At the transition-state theory on r2SCAN+rVV10 (no better than guessing on published processes) level, the initial uptake of tetrakis(dimethylamido)molybdenum with no inhibitor on bare W(110) versus amorphous Si3N4 with 4.3 NH2 and 4.3 NH per nm² (precursor at 10 Pa) (remark: this method missed its lab check on sticking probabilities; first steps on ideal surfaces, not a film's selectivity; one patch of a glass that a learned potential made; the reference surface relaxed to a lower form; the slab has a lower form; this approach missed its lab check on selectivity; uptake on W(110) may be too high) shows a log10 uptake rate on W(110) minus log10 uptake rate on Si3N4 at 150 °C of 5.5, a log10 uptake rate on W(110) minus log10 uptake rate on Si3N4 at 250 °C of 5.7 and a log10 uptake rate on W(110) minus log10 uptake rate on Si3N4 at 350 °C of 5.9.
At the DFT (r2SCAN) level, vacant O site near the boundary between non-crystalline Al2O3 and non-crystalline InGa3Zn2O8 (at a depth of 1.6 Å in amorphous InGa3Zn2O8 from interface 2, with 1 Ga and 2 Zn nearest neighbors) (remark: one site in one model; one charge is only metastable; the glass itself may hold the carrier; includes a wider rearrangement of the stack; a lower structure may be missing; the same calculation in HSE06 missed its lab check) shows a (+2/0) charge transition level above the VBM of amorphous InGa3Zn2O8 of 2.59 eV.
According to LAK on r2SCAN geometries, a hydroxyl's H at interstitial H (charge +1) in amorphous oxide of In and Ga in the atomic ratio 1:1 (remark: such values missed their lab check, which had only other elements; a learned potential made the glass; some sites include a lasting rearrangement of the glass) has a ²H C_Q magnitude (mean of 16 sites) of 0.224 MHz, a min. absolute ²H QCC (C_Q, 16 sites) of 0.117 MHz, a highest absolute value of C_Q(²H) across 16 sites of 0.290 MHz, a standard deviation (1σ) of the magnitude of the ²H quadrupolar coupling constant C_Q over 16 sites of 0.048 MHz, a size of the quadrupole coupling C_Q of ²H (mean over the 3 sites where its O is bonded to 2 In) of 0.240 MHz and a ²H quadrupole coupling e²qQ/h (C_Q), average magnitude over the 5 sites with the H-bearing O bonded to 2 In and 1 Ga of 0.238 MHz.
According to r2SCAN+rVV10 on rev-vdW-DF2 geometries, an ordered monolayer of the carboxylic acid C13H10O2 (R-COOH → RCOO* + ½ H2, R = biphenyl-4-yl) on clean ruthenium (0001) surface (3.97 molecules/nm², 2 per cell) (remark: this kind of calculation missed its lab check; such changes were mostly too negative) has a WF shift vs. uncoated substrate of -1.84 eV.